{"formula": "wurtzite-stannite copper cadmium germanium sulfide", "case": "Cu antisite on the Cd site (Cu_{Cd})", "xc": "r²SCAN with HSE06 band edges", "N_unpaired (q = 0)": 1, "N_unpaired (q = -1)": 0.00}
{"formula": "Sr6ScAl(BO3)6", "sg": "R-3", "case": "N on O's site, site 18f at 0.03 0.88 0.14", "xc": "r²SCAN with HSE06 band edges", "N_unpaired (q = +1)": 0.00, "N_unpaired (q = 0)": 1, "N_unpaired (q = -1)": 0.00}
{"formula": "tetragonal Cu2MgTiS4", "sg": "I-42m", "case": "Zn-for-Cu substitution (Zn_{Cu})", "xc": "r²SCAN with HSE06 band edges", "remark": "further charges may be stable", "N_unpaired (q = +1)": 0.00, "N_unpaired (q = 0)": 1}
{"formula": "Y2(CN2)3", "sg": "C2/m", "case": "Mg on Y's site", "xc": "r²SCAN with HSE06 band edges", "remark": "further charges may be stable", "N_unpaired (q = 0)": 1, "N_unpaired (q = -1)": 0.00}
{"formula": "orthorhombic KNa2BO3", "sg": "Pmmn", "case": "Be-for-B substitution (Be_{B})", "xc": "r²SCAN with HSE06 band edges", "remark": "further charges may be stable", "N_unpaired (q = 0)": 1, "N_unpaired (q = -1)": 0.00}
{"formula": "Al4SnSe7", "sg": "Pc", "case": "In on Sn's site", "xc": "r²SCAN+rVV10 with HSE06 band edges", "N_unpaired (q = +1)": 0.00, "N_unpaired (q = 0)": 1, "N_unpaired (q = -1)": 0.00}
{"formula": "SrCa3Hf4O12", "sg": "Pm", "case": "Al on Hf's site, site 2c at 0.99 0.25 0.46", "xc": "r²SCAN with HSE06 band edges", "remark": "further charges may be stable", "N_unpaired (q = +2)": 1, "N_unpaired (q = 0)": 1, "N_unpaired (q = -1)": 0.00}
{"formula": "orthorhombic disilver trioxide (Ag2O3)", "sg": "Fdd2", "case": "N-for-O substitution (N_{O}), site 16b at 0.02 0.33 0.12", "xc": "r²SCAN with HSE06 band edges", "N_unpaired (q = +1)": 0.00, "N_unpaired (q = 0)": 1, "N_unpaired (q = -1)": 0.00}